DFT results

Within r²SCAN, tetragonal CaMn₂Si₂C (P4/mmm, tetragonal) is found to have a principal EFG component Vzz at the Ca site of -1.37 ×10²¹ V/m², an asymmetry parameter η of the Ca EFG tensor of 0.00, an absolute value of the nuclear quadrupole coupling constant of calcium of 1.36 MHz, a highest zero-field quadrupole resonance frequency of the Ca nuclei of 0.290 MHz, a principal EFG component Vzz at the Mn site of 5.80 ×10²¹ V/m² and an asymmetry parameter η of the Mn EFG tensor of 0.99.
Within r²SCAN, orthorhombic ZrTa₂Ru (Immm, orthorhombic) is found to have a principal EFG component Vzz at the Zr site of 5.38 ×10²¹ V/m², an asymmetry parameter η of the Zr EFG tensor of 0.16, an absolute value of the nuclear quadrupole coupling constant of zirconium of 22.9 MHz, a highest zero-field quadrupole resonance frequency of the Zr nuclei of 6.83 MHz, a principal EFG component Vzz at the Ta site of -9.93 ×10²¹ V/m² and an asymmetry parameter η of the Ta EFG tensor of 0.68.
Within r²SCAN+rVV10, orthorhombic C₄H₆N₄O₂ (Cmcm, orthorhombic) is found to have a principal EFG component Vzz at the O site of 11.7 ×10²¹ V/m², an asymmetry parameter η of the O EFG tensor of 0.88, an absolute value of the nuclear quadrupole coupling constant of oxygen of 7.21 MHz, a highest zero-field quadrupole resonance frequency of the O nuclei of 1.95 MHz, a principal EFG component Vzz at the N site of -9.10 ×10²¹ V/m² and an asymmetry parameter η of the N EFG tensor of 0.29.
Within r²SCAN, rhombohedral RbK₂Rh₃F₁₂ (R-3m, rhombohedral) is found to have a principal EFG component Vzz at the Rb site of 6.12 ×10²¹ V/m², an asymmetry parameter η of the Rb EFG tensor of 0.00, an absolute value of the nuclear quadrupole coupling constant of rubidium of 19.8 MHz, a highest zero-field quadrupole resonance frequency of the Rb nuclei of 9.88 MHz, a principal EFG component Vzz at the K site of -1.75 ×10²¹ V/m² and an asymmetry parameter η of the K EFG tensor of 0.00.
Within r²SCAN+rVV10, orthorhombic Li₂AgCuBr₄ (Pmn2₁, orthorhombic) is found to have a principal EFG component Vzz at the Li site of -0.012 ×10²¹ V/m², an asymmetry parameter η of the Li EFG tensor of 0.69, an absolute value of the nuclear quadrupole coupling constant of lithium of 0.012 MHz, a highest zero-field quadrupole resonance frequency of the Li nuclei of 0.006 MHz, a principal EFG component Vzz at the Ag site of 0.79 ×10²¹ V/m² and an asymmetry parameter η of the Ag EFG tensor of 0.13.
Within r²SCAN, tetragonal CaZn₄Sn₃ (P4/mmm, tetragonal) is found to have a principal EFG component Vzz at the Ca site of 0.19 ×10²¹ V/m², an asymmetry parameter η of the Ca EFG tensor of 0.00, an absolute value of the nuclear quadrupole coupling constant of calcium of 0.186 MHz, a highest zero-field quadrupole resonance frequency of the Ca nuclei of 0.040 MHz, a principal EFG component Vzz at the Zn site of -1.82 ×10²¹ V/m² and an asymmetry parameter η of the Zn EFG tensor of 0.48.
monoclinic CsBaTaS₄ (P2₁/m, monoclinic) was studied in r²SCAN+rVV10, where its principal EFG component Vzz at the Cs site equals 3.17 ×10²¹ V/m², its asymmetry parameter η of the Cs EFG tensor equals 0.36, its absolute value of the nuclear quadrupole coupling constant of cesium equals 0.263 MHz, its highest zero-field quadrupole resonance frequency of the Cs nuclei equals 0.056 MHz, its principal EFG component Vzz at the Ba site equals -6.46 ×10²¹ V/m² and its asymmetry parameter η of the Ba EFG tensor equals 0.83.
tetragonal Ca₂CuZn₃Ge₄ (P-4m2, tetragonal) was studied in r²SCAN, where its principal EFG component Vzz at the Ca site equals 0.98 ×10²¹ V/m², its asymmetry parameter η of the Ca EFG tensor equals 0.43, its absolute value of the nuclear quadrupole coupling constant of calcium equals 0.968 MHz, its highest zero-field quadrupole resonance frequency of the Ca nuclei equals 0.204 MHz, its principal EFG component Vzz at the Cu site equals -0.80 ×10²¹ V/m² and its asymmetry parameter η of the Cu EFG tensor equals 0.00.
Within r²SCAN+rVV10, trigonal KNaThCl₆ (P-31c, trigonal) is found to have a principal EFG component Vzz at the K site of 0.23 ×10²¹ V/m², an asymmetry parameter η of the K EFG tensor of 0.00, an absolute value of the nuclear quadrupole coupling constant of potassium of 0.337 MHz, a highest zero-field quadrupole resonance frequency of the K nuclei of 0.168 MHz, a principal EFG component Vzz at the Na site of 0.061 ×10²¹ V/m² and an asymmetry parameter η of the Na EFG tensor of 0.00.
Within r²SCAN, trigonal Y₃As₂P (P-3m1, trigonal) is found to have a principal EFG component Vzz at the As site of 0.23 ×10²¹ V/m², an asymmetry parameter η of the As EFG tensor of 0.00, an absolute value of the nuclear quadrupole coupling constant of arsenic of 1.77 MHz, a highest zero-field quadrupole resonance frequency of the As nuclei of 0.883 MHz, a principal EFG component Vzz at the P site of -0.25 ×10²¹ V/m² and an asymmetry parameter η of the P EFG tensor of 0.00.
rhombohedral Sc₄NiPd₂ (R-3m, rhombohedral) was studied in r²SCAN, where its principal EFG component Vzz at the Ni site equals 0.49 ×10²¹ V/m², its asymmetry parameter η of the Ni EFG tensor equals 0.00, its absolute value of the nuclear quadrupole coupling constant of nickel equals 1.93 MHz, its highest zero-field quadrupole resonance frequency of the Ni nuclei equals 0.963 MHz, its principal EFG component Vzz at the Pd site equals -1.04 ×10²¹ V/m² and its asymmetry parameter η of the Pd EFG tensor equals 0.00.
Within r²SCAN, tetragonal Cs₃Na(O₂)₄ (I-42m, tetragonal) is found to have a principal EFG component Vzz at the Na site of -0.74 ×10²¹ V/m², an asymmetry parameter η of the Na EFG tensor of 0.05, an absolute value of the nuclear quadrupole coupling constant of sodium of 1.85 MHz and a highest zero-field quadrupole resonance frequency of the Na nuclei of 0.928 MHz.
Within r²SCAN, La2Co3PdAs4 (P-4m2) is found to have a principal EFG component Vzz at the La site of -0.52 ×10²¹ V/m², an asymmetry parameter η of the La EFG tensor of 0.43, an absolute value of the nuclear quadrupole coupling constant of lanthanum of 2.59 MHz and a highest zero-field quadrupole resonance frequency of the La nuclei of 0.545 MHz.
tetragonal CsKAu₄P₂ (I-4m2, tetragonal) was studied in r²SCAN+rVV10, where its principal EFG component Vzz at the Cs site equals 8.65 ×10²¹ V/m², its asymmetry parameter η of the Cs EFG tensor equals 0.00, its absolute value of the nuclear quadrupole coupling constant of cesium equals 0.718 MHz, its highest zero-field quadrupole resonance frequency of the Cs nuclei equals 0.154 MHz, its principal EFG component Vzz at the K site equals 1.45 ×10²¹ V/m² and its asymmetry parameter η of the K EFG tensor equals 0.00.
trigonal CaSn(PO₄)₂ (P-3, trigonal) was studied in r²SCAN, where its principal EFG component Vzz at the Ca site equals 0.32 ×10²¹ V/m², its asymmetry parameter η of the Ca EFG tensor equals 0.00, its absolute value of the nuclear quadrupole coupling constant of calcium equals 0.313 MHz, its highest zero-field quadrupole resonance frequency of the Ca nuclei equals 0.067 MHz, its principal EFG component Vzz at the Sn site equals -5.18 ×10²¹ V/m² and its asymmetry parameter η of the Sn EFG tensor equals 0.00.
tetragonal YBi₂O₄Br (P4/mmm, tetragonal) was studied in r²SCAN, where its principal EFG component Vzz at the O site equals 6.49 ×10²¹ V/m², its asymmetry parameter η of the O EFG tensor equals 0.90, its absolute value of the nuclear quadrupole coupling constant of oxygen equals 4.02 MHz, its highest zero-field quadrupole resonance frequency of the O nuclei equals 1.08 MHz, its principal EFG component Vzz at the Br site equals 4.06 ×10²¹ V/m² and its asymmetry parameter η of the Br EFG tensor equals 0.00.